First-principles data

| compound | space group | functional | electron occupation of the 5p subshell per indium atom | occupied In 5p band center relative to the Fermi level [eV] |
|---|---|---|---|---|
| HfAu4In | C2/m | r2SCAN | 2.4 | -4.26 |